Calculated properties

Compound & Space group & System & Theory & Remark & Cleaving energy [J m-2] \\
\hline
BiSb5Te9 & Cm & sheet, 1 layer & PBE+D3(BJ) & - & 0.45 \\
BiSbSeTe2 & R3m & sheet, 3 layers & PBE+D3(BJ) & - & 0.45 \\
HfTiS4 & #15 & nanosheet, 2 ML & PET-OMat-S+D3(BJ) (machine-learned potential) & - & 0.47 \\
W2MoS6 & #8 & nanosheet, 1-layer-thick film & PBE+D3(BJ) & - & 0.54 \\
ScSbSe2Te & R3m & sheet, 1 layer & PBE+D3(BJ) & - & 0.49 \\
CdI2-type hafnium disulfide & - & nanosheet, 2 ML & r2SCAN+D3(BJ) & - & 0.35 \\
GePtS2Se2 & #10 & nanosheet, 1-layer-thick film & rVV10 & - & 0.43 \\
YScCl2 & #10 & nanosheet, 2 ML & PBE+D3(BJ) & - & 0.26 \\
InGaO2 & #156 & nanosheet, 2 ML & PBE+D3(BJ) & doubtful & 0.32 \\
Sb4Se3Te3 & Cm & sheet, 3 layers & DFT-LDA & - & 0.27 \\
SnGeS2Se2 & Pm & sheet, 3 layers & PBE+D3(BJ) & - & 0.37 \\
aluminum oxychloride & #59 & nanosheet, 3 ML & DFT-LDA & - & 0.15 \\
germanium phosphide & #12 & nanosheet, 3 ML & PET-OMat-S+D3(BJ) (machine-learned potential) & - & 0.45 \\
BiSb5Se2Te7 & Cm & sheet, 2 layers & r2SCAN+D3(BJ) & - & 0.30 \\
GeIn2Te4 & #166 & nanosheet, 2 ML & rev-vdW-DF2 & doubtful & 0.34 \\
arsenic triselenide & #14 & nanosheet, 1-layer-thick film & MACE-MPA-0+D3(BJ) (machine-learned potential) & - & 0.33 \\
gallium(II) sulfide & #166 & nanosheet, 2 ML & PBE+D3(BJ) & - & 0.30 \\
W2S3Se & Cm & sheet, 1 layer & PBE+D3(BJ) & - & 0.56 \\
Fe2SSe & #99 & nanosheet, 2 ML & rev-vdW-DF2 & doubtful & 0.41 \\
thallium(I) oxide & #166 & nanosheet, 1-layer-thick film & rVV10 & - & 0.42 \\
SnSSe & P63mc & sheet, 4 layers & r2SCAN+D3(BJ) & - & 0.31 \\
boron nitride & #187 & nanosheet, 2 ML & rVV10 & - & 0.47 \\
2H-tantalum disulfide & - & nanosheet, 1-layer-thick film & rVV10 & - & 0.48 \\
NbMoReS6 & #8 & nanosheet, 3 ML & r2SCAN+D3(BJ)-ATM & - & 0.32 \\
ReSSe & #160 & nanosheet, 5 ML & PBE+D3(BJ) & - & 0.67 \\
BiSbTe3 & #12 & nanosheet, 2 ML & PBE+D3 & - & 0.40 \\
TaSnSe4 & #10 & nanosheet, 2 ML & vdW-DF-C09 & - & 0.45 \\
Ge2SSe & #26 & nanosheet, 3 ML & optB86b-vdW & doubtful: it includes the strain energy of another functional's geometry & 0.58 \\
SnGeSSe3 & #6 & nanosheet, 1-layer-thick film & r2SCAN+D3(BJ) & - & 0.31 \\
O1-nickel dioxide & #164 & nanosheet, 2 ML & PET-OMat-S+D3(BJ) (machine-learned potential) & - & 0.46 \\
InGaSe2 & Cm & sheet, 2 layers & PBE+D3(BJ) & - & 0.31 \\
antimony telluride & #166 & nanosheet, 3 ML & revPBE+D3 & - & 0.45 \\